Simulation summary

- gas-phase protolysis Pt(CH3)3Cp + N2H4 → Pt(NH2NH)(CH3)3 + CpH: transition-state theory with Eckart tunneling on ωB97M-V//ωB97X-D3(BJ) (remark: this method missed its lab check on rates) log10 of the reaction probability per collision (100 °C, high-pressure limit) -20.5, log10 of the reaction probability per collision (200 °C, high-pressure limit) -17.5, log10 of the reaction probability per collision (300 °C, high-pressure limit) -15.5, log10 of the reaction probability per collision (400 °C, high-pressure limit) -14.1
- the gas-phase protolysis NbH2F3 + H2 → NbH3F2 + HF: transition-state theory with Eckart tunneling on ωB97M-V//ωB97X-D3(BJ) (remark: this method missed its lab check on rates) log10 of the reaction probability per collision (100 °C, high-pressure limit) -20.1, log10 of the reaction probability per collision (200 °C, high-pressure limit) -16.6, log10 of the reaction probability per collision (300 °C, high-pressure limit) -14.3, log10 of the reaction probability per collision (400 °C, high-pressure limit) -12.7
- gas-phase formation of TaH4(CH3O) and AlH2(CH3O) from TaH3(CH3O)2 and AlH3 via ligand exchange: transition-state theory with Eckart tunneling on ωB97M-V//ωB97X-D3(BJ) (remark: not checked against measurements; in ωB97M-V at 300 °C it's limited by the products' separation, so only an upper bound; overstated, as the saddle lies below the reactants; the pair may be trapped as a complex) log10 of the reaction probability per collision (100 °C, high-pressure limit) -8.8, log10 of the reaction probability per collision (200 °C, high-pressure limit) -6.6, log10 of the reaction probability per collision (300 °C, high-pressure limit) -5.1, log10 of the reaction probability per collision (400 °C, high-pressure limit) -4.1
- bimolecular gas-phase insertion step SiF2 + CrO2Cl2 → CrO2(SiClF2)Cl: transition-state theory with Eckart tunneling on ωB97M-V//ωB97X-D3(BJ) (remark: this method missed its lab check on rates; may be far slower at low pressure) log10 of the reaction probability per collision (100 °C, high-pressure limit) -7.4, log10 of the reaction probability per collision (200 °C, high-pressure limit) -6.8, log10 of the reaction probability per collision (300 °C, high-pressure limit) -6.5, log10 of the reaction probability per collision (400 °C, high-pressure limit) -6.2
- gas-phase protolytic ligand exchange between TaBr5 and HN(CH3)2 forming Ta(N(CH3)2)Br4 and HBr: transition-state theory with Eckart tunneling on ωB97M-V//ωB97X-D3(BJ) (remark: this method missed its lab check on rates; part of the path wasn't followed, so the barrier may be higher) log10 of the reaction probability per collision (100 °C, high-pressure limit) -10.5, log10 of the reaction probability per collision (200 °C, high-pressure limit) -9.6, log10 of the reaction probability per collision (300 °C, high-pressure limit) -9.0, log10 of the reaction probability per collision (400 °C, high-pressure limit) -8.5
- reaction of Ni(dmap)2 with CH3 in the gas phase to form Ni(CH3N(CH2)CH2CH(CH3)O)(dmap) + CH4, dmap: 1-dimethylamino-2-propoxide: transition-state theory with Eckart tunneling on ωB97M-V//ωB97X-D3(BJ) (remark: not checked against measurements; spin-contaminated) log10 of the reaction probability per collision (100 °C, high-pressure limit) -9.7, log10 of the reaction probability per collision (200 °C, high-pressure limit) -8.7, log10 of the reaction probability per collision (300 °C, high-pressure limit) -8.0, log10 of the reaction probability per collision (400 °C, high-pressure limit) -7.4
- gas-phase formation of W(CH3)4Cl2 and Al(CH3)2Cl from W(CH3)3Cl3 and Al(CH3)3 via ligand exchange: transition-state theory with Eckart tunneling on ωB97M-V//ωB97X-D3(BJ) (remark: not checked against measurements; overstated, as the saddle lies below the reactants) log10 of the reaction probability per collision (100 °C, high-pressure limit) -2.6, log10 of the reaction probability per collision (200 °C, high-pressure limit) -3.5, log10 of the reaction probability per collision (300 °C, high-pressure limit) -4.1, log10 of the reaction probability per collision (400 °C, high-pressure limit) -4.4
- the gas-phase protolysis SiHCl3 + CH3CH2OH → SiCl3OCH2CH3 + H2: transition-state theory with Eckart tunneling on ωB97M-V//ωB97X-D3(BJ) (remark: this method missed its lab check on rates) log10 of the reaction probability per collision (100 °C, high-pressure limit) -20.6, log10 of the reaction probability per collision (200 °C, high-pressure limit) -17.6, log10 of the reaction probability per collision (300 °C, high-pressure limit) -15.6, log10 of the reaction probability per collision (400 °C, high-pressure limit) -14.1
- the gas-phase protolysis Ga(CH3)3 + CH3SH → Ga(CH3S)(CH3)2 + CH4: transition-state theory with Eckart tunneling on ωB97M-V//ωB97X-D3(BJ) (remark: this method missed its lab check on rates) log10 of the reaction probability per collision (100 °C, high-pressure limit) -11.5, log10 of the reaction probability per collision (200 °C, high-pressure limit) -10.2, log10 of the reaction probability per collision (300 °C, high-pressure limit) -9.3, log10 of the reaction probability per collision (400 °C, high-pressure limit) -8.6
- gas-phase CH3OH activation by Pt(CH2CHCH2)2 through oxidative addition to yield PtH(CH2CHCH2)2(CH3O): transition-state theory with Eckart tunneling on ωB97M-V//ωB97X-D3(BJ) (remark: this method missed its lab check on rates; may be far slower at low pressure) log10 of the reaction probability per collision (100 °C, high-pressure limit) -31.4, log10 of the reaction probability per collision (200 °C, high-pressure limit) -25.7, log10 of the reaction probability per collision (300 °C, high-pressure limit) -22.0, log10 of the reaction probability per collision (400 °C, high-pressure limit) -19.4
- gas-phase protolysis SiCl(CH3)3 + CH3C(O)OH → SiCl(CH3)2(OC(CH3)(O)) + CH4: transition-state theory with Eckart tunneling on ωB97M-V//ωB97X-D3(BJ) (remark: this method missed its lab check on rates) log10 of the reaction probability per collision (100 °C, high-pressure limit) -26.2, log10 of the reaction probability per collision (200 °C, high-pressure limit) -22.0, log10 of the reaction probability per collision (300 °C, high-pressure limit) -19.3, log10 of the reaction probability per collision (400 °C, high-pressure limit) -17.4
- gas-phase abstraction Rh(EtCp)(CO)2 + H → Rh(cyclo[C(CH2CH2)CHCHCHCH])(CO)2 + H2: transition-state theory with Eckart tunneling on ωB97M-V//ωB97X-D3(BJ) (remark: not checked against measurements) log10 of the reaction probability per collision (100 °C, high-pressure limit) -7.7, log10 of the reaction probability per collision (200 °C, high-pressure limit) -6.6, log10 of the reaction probability per collision (300 °C, high-pressure limit) -5.9, log10 of the reaction probability per collision (400 °C, high-pressure limit) -5.3